Task: estimate the transition-state theory on optB88-vdW//r²SCAN+rVV10 result for the reaction O-H* + SiH3(NSi2H6) → O-SiH3* + disilazane on non-crystalline SiO2 with 4.1 surface OH groups per square nanometer (10 Pa gas pressure, 1.45 nm² cell) (remark: r2SCAN+rVV10 missed its lab check on sticking probabilities; one patch of a glass that a learned potential made; the slab has a lower form).
Answer: lg(r_net / s⁻¹) per site, competing pathways excluded, T = 150 °C 1.7, lg(r_net / s⁻¹) per site, competing pathways excluded, T = 250 °C 0.9, lg(r_net / s⁻¹) per site, competing pathways excluded, T = 350 °C 0.5 and lg(r_net / s⁻¹) per site, competing pathways excluded, T = 450 °C 0.1